First-principles data

Crystal & Symmetry & Functional & Remark & Result \\
\hline
SrCo3(CO3)4 & R3 & r2SCAN+U & - & elastic modulus c15 0.4 GPa \\
Bi2InS4F & C2/m, monoclinic & r²SCAN & elastically unstable & elastic modulus c11 63.6 GPa; elastic modulus c12 28.9 GPa; elastic modulus c13 27.8 GPa; elastic modulus c22 109 GPa; elastic modulus c23 33.0 GPa; elastic modulus c33 63.3 GPa \\
Ti3ZnN & Pm-3m & r²SCAN & - & elastic modulus c11 333 GPa; elastic modulus c12 94.3 GPa; elastic modulus c44 88.7 GPa \\
TaVB3 & Cmcm & r²SCAN & - & elastic modulus c11 523 GPa; elastic modulus c12 177 GPa; elastic modulus c13 167 GPa; elastic modulus c22 633 GPa; elastic modulus c23 123 GPa; elastic modulus c33 651 GPa \\
Sc3Fe7Cu2 & R-3m, rhombohedral & r²SCAN & - & elastic modulus c11 187 GPa; elastic modulus c12 88.1 GPa; elastic modulus c13 70.9 GPa; elastic modulus c33 217 GPa; elastic modulus c44 51.1 GPa; elastic modulus c14 8.0 GPa \\
Nd2O2Se & P-3m1 & r²SCAN & - & elastic modulus c11 177 GPa; elastic modulus c12 78.1 GPa; elastic modulus c13 69.8 GPa; elastic modulus c33 181 GPa; elastic modulus c44 67.7 GPa; elastic modulus c14 -3.0 GPa \\
Ti3W & P21/m, monoclinic & r²SCAN & - & elastic modulus c44 46.7 GPa; elastic modulus c55 51.7 GPa; elastic modulus c66 58.8 GPa; elastic modulus c15 6.0 GPa; elastic modulus c25 -14.6 GPa; elastic modulus c35 11.7 GPa \\
Ti2IrPd & P4/mmm & r²SCAN & - & elastic modulus c11 339 GPa; elastic modulus c12 108 GPa; elastic modulus c13 145 GPa; elastic modulus c33 301 GPa; elastic modulus c44 80.0 GPa; elastic modulus c66 49.3 GPa \\
Lu2O2(O2) & C2/m, monoclinic & r²SCAN & - & elastic modulus c11 297 GPa; elastic modulus c12 146 GPa; elastic modulus c13 121 GPa; elastic modulus c22 250 GPa; elastic modulus c23 126 GPa; elastic modulus c33 242 GPa \\
MgFeGa4O8 & Cm & r2SCAN+U & - & elastic modulus c46 23.4 GPa \\
roterbärite (BiCuPdSe3) & - & r²SCAN & - & elastic modulus c11 48.8 GPa; elastic modulus c12 35.2 GPa; elastic modulus c13 42.8 GPa; elastic modulus c22 76.6 GPa; elastic modulus c23 39.0 GPa; elastic modulus c33 80.6 GPa \\
CaHf(BO3)2 & R-3, rhombohedral & r²SCAN & - & elastic modulus c11 273 GPa; elastic modulus c12 85.8 GPa; elastic modulus c13 81.0 GPa; elastic modulus c33 141 GPa; elastic modulus c44 49.4 GPa; elastic modulus c14 20.6 GPa \\
Ba3Ag3InTe6 & Cmc21, orthorhombic & r2SCAN+rVV10 & - & elastic modulus c44 13.5 GPa; elastic modulus c55 19.2 GPa; elastic modulus c66 21.5 GPa \\
PrNiC2 & Amm2, orthorhombic & r²SCAN & - & elastic modulus c44 122 GPa; elastic modulus c55 91.5 GPa; elastic modulus c66 76.2 GPa \\
orthorhombic MgSiN2 & Pna21, orthorhombic & r²SCAN & - & elastic modulus c44 132 GPa; elastic modulus c55 93.7 GPa; elastic modulus c66 140 GPa \\
HfTeS & C2/m, monoclinic & r2SCAN+rVV10 & - & elastic modulus c44 42.6 GPa; elastic modulus c55 5.4 GPa; elastic modulus c66 0.2 GPa; elastic modulus c15 -0.1 GPa; elastic modulus c25 -0.3 GPa; elastic modulus c35 -1.8 GPa \\
Sr4Ru6O18Cl & I23, cubic & r²SCAN & - & elastic modulus c11 173 GPa; elastic modulus c12 49.1 GPa; elastic modulus c44 33.2 GPa \\
Cu2ZrF8 & I222 & r²SCAN & - & elastic modulus c44 39.3 GPa; elastic modulus c55 37.1 GPa; elastic modulus c66 26.7 GPa \\
Ca4RuN4 & P-1 & r²SCAN & - & elastic modulus c24 -7.8 GPa; elastic modulus c25 -1.7 GPa; elastic modulus c26 -1.6 GPa; elastic modulus c34 6.6 GPa; elastic modulus c35 0.1 GPa; elastic modulus c36 -10.3 GPa \\
TiTaMo6 & Amm2, orthorhombic & r²SCAN & - & elastic modulus c11 366 GPa; elastic modulus c12 155 GPa; elastic modulus c13 210 GPa; elastic modulus c22 418 GPa; elastic modulus c23 155 GPa; elastic modulus c33 369 GPa \\
Ba2RhPtBi4 & Amm2 & r2SCAN+rVV10 & - & elastic modulus c11 95.3 GPa; elastic modulus c12 43.7 GPa; elastic modulus c13 54.2 GPa; elastic modulus c22 76.1 GPa; elastic modulus c23 38.1 GPa; elastic modulus c33 96.7 GPa \\
In9GaSn2 & Pmmm, orthorhombic & r²SCAN & - & elastic modulus c11 51.2 GPa; elastic modulus c12 39.9 GPa; elastic modulus c13 39.9 GPa; elastic modulus c22 51.1 GPa; elastic modulus c23 35.5 GPa; elastic modulus c33 63.4 GPa \\
V3C & Pmmn, orthorhombic & r²SCAN & - & elastic modulus c11 407 GPa; elastic modulus c12 136 GPa; elastic modulus c13 143 GPa; elastic modulus c22 374 GPa; elastic modulus c23 122 GPa; elastic modulus c33 396 GPa \\
Sr2Pt(OH)8 & P21/c, monoclinic & r²SCAN & - & elastic modulus c44 34.8 GPa; elastic modulus c55 29.3 GPa; elastic modulus c66 31.4 GPa; elastic modulus c15 2.4 GPa; elastic modulus c25 2.5 GPa; elastic modulus c35 6.8 GPa \\